At the rev-vdW-DF2 level, an ordered monolayer of the phosphonic acid C11H25O4P (R-PO(OH)2 → RPO3H* + ½ H2, R = 11-hydroxyundecyl) on bare (110)-oriented tantalum surface (coverage 5.21 molecules nm⁻², 2 per surface cell) (remark: this kind of calculation missed its lab check; such tilts were far too large) shows a mean chain tilt from the substrate normal of 16 degrees. According to rev-vdW-DF2, an ordered monolayer of the thiol C7H8S (R-SH → RS* + ½ H2, R = benzyl) on bare (110)-oriented tungsten surface (coverage 4.04 molecules nm⁻², 2 per surface cell) (remark: this kind of calculation missed its lab check; such tilts were far too large) has a mean chain tilt from the substrate normal of 64.5 degrees. At the rev-vdW-DF2 level, an ordered monolayer of the thiol C6HF5S (R-SH → RS* + ½ H2, R = pentafluorophenyl) on unfunctionalized TiN(100) (coverage 3.2 molecules nm⁻², 2 per surface cell) (remark: this kind of calculation missed its lab check; such tilts were far too large) shows a mean chain tilt from the substrate normal of 44.5 degrees. At the rev-vdW-DF2 level, an ordered monolayer of the phosphonic acid C4H11O3P (R-PO(OH)2 → RPO3* + H2, R = butyl) on bare (111)-oriented gold surface (coverage 3.92 molecules nm⁻², 2 per surface cell) (remark: this kind of calculation missed its lab check; such tilts were far too large; without the herringbone reconstruction) shows a mean chain tilt from the substrate normal of 47.5 degrees. At the rev-vdW-DF2 level, an ordered monolayer of the sulfonic acid C6H6O3S (R-SO3H → RSO3* + H*, R = phenyl, H* on a surface anion) on unfunctionalized Cu2O(111) (coverage 4.84 molecules nm⁻², 3 per surface cell) (remark: this kind of calculation missed its lab check; such tilts were far too large; a non-stoichiometric surface may be more stable; not every molecule is bonded to the surface; protons moved, so the layer isn't quite the equation's product; includes a rearrangement of the surface) shows a mean chain tilt from the substrate normal of 51.7 degrees.